Simulation summary

| Formula | System | Functional | Remark | Shortest nonbonded distance from adsorbate H to surface Ru [Å] | Largest change in Ta-N bond length on adsorption [Å] |
|---|---|---|---|---|---|
| Ta(NMe2)5 adsorbed on Ru(0001), with a full layer of H in fcc hollows | undissociated, 0.99 molecules/nm² | r2SCAN+rVV10 | at best metastable, as a reacted form is lower in r2SCAN+rVV10 | 2.88 | 0.016 |